{"formula": "Mg4Rh6GaP6", "sg": "Im-3m", "xc": "GGA-PBEsol", "incompressibility [GPa]": 132}